Simulation summary

ReSTe (R3m)
functional: r²SCAN+D3(BJ)
enthalpy of formation: -0.09 eV atom⁻¹